[HSE06 ΔSCF on r2SCAN+rVV10 geometries] hydroxylated rutile SnO2(110) with 4.7 terminal and 4.7 bridging OH per nm², Sn atom (in C4H12N2Sn; bonded to 2 N, and to 2 O of the surface) of the adsorbed product of the step O-H* + O-Sn(NMe2)3* → (O)2Sn(NMe2)2* + HNMe2 (earlier: Sn(NMe2)4 binds at O-H and loses NMe2 as HNMe2), at a coverage of 0.78/nm² (remark: not checked against measurements; the product may have lower forms): Sn 3d5/2 binding-energy shift from the gas-phase Sn(NMe2)4 reference (Sn bonded to 4 N) = 0.85 eV